DFT results

LuSc5Ta2O14 (space group C2); DFT-PBEsol (remark: doubtful); electron effective mass m* 1.89 m_0
MoSe2 (molybdenum diselenide) (space group P2_1/m); rev-vdW-DF2; average interlayer spacing 6.429 angstrom
indium gallium arsenide (In2GaAs3) (space group P3m1), (11-20) slab, film 8.4 angstroms in thickness; DFT-PBE; calculated minimum direct band gap 0.994 eV
intermetallic HfRu, (110)-oriented film, ~11 Å thick; PBEsol+SOC; E_vac − E_F 4.42 eV
barium platinum phosphide (BaPtP) (space group P2_13), selenium dopant on a phosphorus site (Se_P), 1 of 16 replaced; DFT (LDA); electronic DOS in a window of about ±0.4 eV centered on the Fermi energy 0.395 states/eV per atom
GeSi2 (space group C2/m), neutral germanium vacancy defect (Vac_Ge), supercell size: 36 atoms; DFT (r2SCAN) (remark: doubtful); cell spin magnetic moment 0.327 μB; largest atomic spin magnetic moment 0.085 μB
BiSbSTe2 (space group R3m); PET-OMAD-S+D3(BJ) (machine-learned potential); mean atomic volume 27.8 Å³ per atom
Sb4SSe2Te3, bromine dopant on a selenium site (Br_Se) (6-fold site) in a sheet, 1 of 4 replaced; hybrid DFT (HSE06) (remark: doubtful); E_vac − E_F 4.41 eV
silver tantalum antimonide (AgTa2Sb3) (space group P-4m2), mercury dopant on a silver site (Hg_Ag), 1 of 4 replaced; DFT-PBE; electronic DOS in a window of about ±0.4 eV centered on the Fermi energy 0.450 states/eV per atom
Au2ZnSiO4 (space group P-3m1); PBE+D3 (remark: doubtful); electronic DOS in a window of about ±0.4 eV centered on the Fermi energy 0.551 states/eV per atom
Nb2C (diniobium carbide) (space group P-3m1), (11-20) slab, film 7.8 angstroms in thickness; PET-OMat-S (machine-learned potential); γ_surf 2.87 J m-2
tetragonal tungsten disilicide; r²SCAN+SOC; electronic DOS in a window of about ±0.2 eV centered on the Fermi energy 0.069 states/eV per atom
Bi3SbSeTe5 (space group Cm), 2D form, number of layers: 2; MACE-MPA-0+D3(BJ) (machine-learned potential); energy of cleavage 0.45 J m-2
hexagonal H2CdO2, 2D form, number of layers: 2; rev-vdW-DF2; geometric thickness (center to center of the outermost atoms) 8.814 angstrom; average interlayer spacing 4.644 angstrom
intermetallic CoAgIr (100) (space group Imm2), film 6.7 angstroms in thickness; DFT-PBE; electronic DOS in a window of about ±0.2 eV centered on the Fermi energy 1.231 states/eV per atom; largest atomic spin magnetic moment 2.111 μB
SiGeC2 (space group P4/mmm); GFN1-xTB (tight binding); electronic DOS in a window of about ±0.4 eV centered on the Fermi energy 0.215 states/eV per atom; Hill shear modulus 154.1 GPa; modulus of elasticity (Hill average) 369.6 GPa; alloy formation enthalpy from the Fm-3m parent compounds GeC and SiC -39.58 meV atom⁻¹